First-principles data

According to r²SCAN on HSE06 geometries, As on the Si site next to N on the C site in 4H-SiC [#186] (4H polytype, charge +1, spin 1/2, on the hexagonal site of C and the quasi-cubic site of Si, about Cs symmetry, nucleus: C with 4 Si at 1.86 to 1.90 Å, 4.67 Å from the atom with the most spin, mean of 2 alike) (remark: in a test radical the isotropic part was over 25% off the all-electron value) has an A$_{iso}$(¹³C) of 15.3 MHz and a b(¹³C) (where A∥ = a + 2b) of 1.09 MHz. At the detailed balance with unit sticking on r²SCAN+rVV10//rev-vdW-DF2 level, SiHCl$_3$ on Rh(211) (remark: the same calculation in rev-vdW-DF2 missed its lab check on binding energies; some starts fell apart, so it may be short-lived; the slab's lower magnetic state isn't used) shows a log10 of the rate constant for desorption in s⁻¹ at 200 °C of 4.4, a log10 of the rate constant for desorption in s⁻¹ at 300 °C of 6.4 and a log10 of the rate constant for desorption in s⁻¹ at 400 °C of 7.7.